DFT results

r2SCAN meta-GGA gives NbW2Mo (Fm-3m) a Nb–W nearest-neighbor distance of 2.76 Å and a W–Mo nearest-neighbor distance of 2.76 Å.
r2SCAN meta-GGA gives GaIr3La4 (Pmm2, #25) an Ir–Ga nearest-neighbor distance of 2.59 Å and a La–Ir nearest-neighbor distance of 2.84 Å.
r2SCAN meta-GGA gives Ga3PtV12 (Pmmm, #47) a closest V–V contact distance of 2.31 Å, a V–Pt nearest-neighbor distance of 2.65 Å and a V–Ga nearest-neighbor distance of 2.66 Å.
r2SCAN meta-GGA gives LaNi2ScSn2 (P-3m1, #164) a Ni–Sn nearest-neighbor distance of 2.58 Å, a Sc–Ni nearest-neighbor distance of 2.85 Å and a La–Sn nearest-neighbor distance of 3.33 Å.
r²SCAN+rVV10 predicts that Cl6KPu (C2/m, #12) has a Pu–Cl nearest-neighbor distance of 2.51 Å and a K–Cl nearest-neighbor distance of 3.34 Å.
r2SCAN meta-GGA predicts that La2Rh4ScSn3 (P-4m2, #115) has a Rh–Sn nearest-neighbor distance of 2.62 Å, a Sc–Rh nearest-neighbor distance of 2.70 Å and a La–Sn nearest-neighbor distance of 3.37 Å.
r2SCAN meta-GGA gives PdPtZn (Pm, #6) a Pt–Zn nearest-neighbor distance of 2.59 Å and a Pd–Zn nearest-neighbor distance of 2.60 Å.
r2SCAN meta-GGA predicts that sodium beta-alumina (R3m, #160) has an Al–O nearest-neighbor distance of 1.68 Å and a Na–O nearest-neighbor distance of 2.60 Å.
r²SCAN+rVV10 predicts that La7SbP5 (Cmcm) has a La–P nearest-neighbor distance of 2.85 Å and a La–Sb nearest-neighbor distance of 3.23 Å.
r²SCAN+rVV10 predicts that Cl8Rb6Zn (R-3, #148) has a Zn–Cl nearest-neighbor distance of 2.51 Å and a Rb–Cl nearest-neighbor distance of 3.20 Å.
r²SCAN+rVV10 predicts that BaCaMgBr6 (P-31c) has a Mg–Br nearest-neighbor distance of 2.68 Å, a Ca–Br nearest-neighbor distance of 2.87 Å and a Ba–Br nearest-neighbor distance of 3.21 Å.
r2SCAN meta-GGA gives Rb2IrO2F4 (C2/m) an Ir–O nearest-neighbor distance of 1.78 Å, an Ir–F nearest-neighbor distance of 1.96 Å and a Rb–F nearest-neighbor distance of 2.96 Å.
r2SCAN meta-GGA gives Au3Ni8Zr (R3m, #160) a closest Ni–Ni contact distance of 2.38 Å, a Ni–Au nearest-neighbor distance of 2.78 Å and a Zr–Ni nearest-neighbor distance of 2.80 Å.
r²SCAN+rVV10 gives HgK2Po2 (Ibam, #72) a Hg–Po nearest-neighbor distance of 2.97 Å and a K–Hg nearest-neighbor distance of 3.52 Å.
r²SCAN+U+rVV10 predicts that Br5ClV2 (P1, #1) has a V–Cl nearest-neighbor distance of 2.36 Å and a V–Br nearest-neighbor distance of 2.50 Å.
r2SCAN meta-GGA predicts that Ho2S5Zr (Pnma, #62) has a Zr–S nearest-neighbor distance of 2.52 Å and a Ho–S nearest-neighbor distance of 2.78 Å.
r2SCAN meta-GGA gives Cu3O8Pb2Sr2Y (Pmna, #53) a Cu–O nearest-neighbor distance of 1.85 Å, a Pb–O nearest-neighbor distance of 2.16 Å, an Y–O nearest-neighbor distance of 2.39 Å and a Sr–O nearest-neighbor distance of 2.62 Å.
r2SCAN meta-GGA predicts that Sc4MgRh5 (P4/mmm) has a Sc–Rh nearest-neighbor distance of 2.72 Å and a Mg–Rh nearest-neighbor distance of 2.74 Å.
r²SCAN+rVV10 gives C10H4F2 (P2_1/c, #14) a C–H nearest-neighbor distance of 1.07 Å, a closest C–C contact distance of 1.21 Å and a C–F nearest-neighbor distance of 1.34 Å.
r2SCAN meta-GGA predicts that Al2RhV2 (I4/mmm, #139) has a closest V–V contact distance of 2.42 Å and a Rh–Al nearest-neighbor distance of 2.61 Å.
r2SCAN meta-GGA predicts that LiSAF (P-31c, #163) has an Al–F nearest-neighbor distance of 1.81 Å, a Li–F nearest-neighbor distance of 2.01 Å and a Sr–F nearest-neighbor distance of 2.43 Å.
r²SCAN+rVV10 predicts that KLuBeTe3 (Cmcm) has a Be–Te nearest-neighbor distance of 2.46 Å, a Lu–Te nearest-neighbor distance of 2.99 Å and a K–Te nearest-neighbor distance of 3.51 Å.
r²SCAN+rVV10 predicts that LaScSe6Y2 (R3, #146) has a Sc–Se nearest-neighbor distance of 2.72 Å, an Y–Se nearest-neighbor distance of 2.79 Å and a La–Se nearest-neighbor distance of 2.93 Å.
r2SCAN meta-GGA gives CsF5Hg (Imma, #74) a Hg–F nearest-neighbor distance of 1.94 Å and a Cs–F nearest-neighbor distance of 2.96 Å.
r²SCAN+rVV10 gives Ag2Br6CaSn (R-3, #148) an Ag–Br nearest-neighbor distance of 2.83 Å, a Ca–Br nearest-neighbor distance of 2.89 Å and a Sn–Br nearest-neighbor distance of 2.97 Å.
r2SCAN meta-GGA gives BiNi2SbSc2 (Pm, #6) a Sc–Ni nearest-neighbor distance of 2.58 Å, a Ni–Sb nearest-neighbor distance of 2.60 Å and a Ni–Bi nearest-neighbor distance of 2.68 Å.
r²SCAN+rVV10 predicts that CaLa6OsI12 (R-3) has a La–Os nearest-neighbor distance of 2.86 Å, a Ca–I nearest-neighbor distance of 3.13 Å and a La–I nearest-neighbor distance of 3.25 Å.
r²SCAN+rVV10 gives C6H6AgNO2 (P2_1/c, #14) a C–H nearest-neighbor distance of 1.09 Å, a C–N nearest-neighbor distance of 1.16 Å, a C–O nearest-neighbor distance of 1.25 Å, a closest C–C contact distance of 1.40 Å and an Ag–N nearest-neighbor distance of 2.12 Å.
r2SCAN meta-GGA gives CoFe6Ru (R-3m, #166) a Fe–Co nearest-neighbor distance of 2.44 Å, a closest Fe–Fe contact distance of 2.44 Å and a Fe–Ru nearest-neighbor distance of 2.52 Å.
r²SCAN+U predicts that O6Sr2TaTi (P-1, #2) has a Ta–O nearest-neighbor distance of 1.98 Å, a Ti–O nearest-neighbor distance of 2.00 Å and a Sr–O nearest-neighbor distance of 2.58 Å.
r2SCAN meta-GGA predicts that In2Mg4PtRh (P-6m2, #187) has a Pt–In nearest-neighbor distance of 2.67 Å, a Rh–In nearest-neighbor distance of 2.67 Å, a Mg–Rh nearest-neighbor distance of 2.73 Å and a Mg–Pt nearest-neighbor distance of 2.76 Å.
r2SCAN meta-GGA gives YAlS3 (Pnma) an Al–S nearest-neighbor distance of 2.40 Å and an Y–S nearest-neighbor distance of 2.71 Å.